{"formula": "tetragonal Ni2CuSi", "sg": "P4/mmm", "xc": "r²SCAN", "formation energy per atom [eV/atom]": -0.31}
{"formula": "rhombohedral NdCsS2", "sg": "R-3m", "xc": "SevenNet-l3i5 (machine-learned potential)", "formation energy per atom [eV/atom]": -1.83}
{"formula": "cubic SnAgPd2", "sg": "Fm-3m", "xc": "GGA-PBEsol", "calculated bandgap [eV]": 0.00}
{"formula": "monoclinic VLiS3", "sg": "Cm", "xc": "optB88-vdW", "lowest Γ-point phonon frequency excluding acoustic modes (imaginary reported as negative) [cm-1]": 106.5}
{"formula": "monoclinic Zn2MgCaBa2Se6", "sg": "C2/m", "xc": "SCAN", "remark": "doubtful: it includes the strain energy of another functional's geometry", "formation energy per atom [eV/atom]": -1.65}
{"formula": "TaNbAsN", "sg": "Pc", "xc": "GGA-PBEsol", "N(E) within ~0.2 eV of EF [states/eV per atom]": 0.238}
{"formula": "Sc3Y2GaN6", "sg": "P3m1", "case": "on the lattice of Sc3In2GaN6", "xc": "HSE", "calculated Eg (direct) [eV]": 3.573}
{"formula": "rhombohedral SnPb3O6", "sg": "R-3", "case": "at 1.5 gigapascals", "xc": "HSE", "remark": "without LO-TO splitting", "highest Γ-point phonon frequency [cm-1]": 708}
{"formula": "kotulskite (palladium monotelluride)", "sg": "P63/mmc", "case": "(0001)-plane biaxial strain: +1%", "xc": "HSE", "N(E) within ~0.2 eV of EF [states/eV per atom]": 0.395, "average electron speed at the Fermi level [10⁵ m/s]": 6.863, "energy relative to the unstrained structure [meV/atom]": 2.412, "average of the two in-plane principal stresses (tension taken as positive) [GPa]": 1.796}
{"formula": "orthorhombic CaSr3S2O2", "sg": "Cmmm", "xc": "MACE-MPA-0+D3(BJ) (machine-learned potential)", "bulk modulus B [GPa]": 66}
{"formula": "Pd2CuSn4", "sg": "R-3m", "case": "at 1 GPa", "xc": "GGA-PBEsol", "N(E) within ~0.2 eV of EF [states/eV per atom]": 0.361}
{"formula": "Ba2TaSnO6", "sg": "P4/mmm", "case": "+1.5% uniaxial strain along [110], other dimensions held", "xc": "r²SCAN", "N(E) within ~0.2 eV of EF [states/eV per atom]": 0.093, "energy relative to the unstrained structure [meV/atom]": 2.692, "uniaxial normal stress (compression negative) [GPa]": 3.947}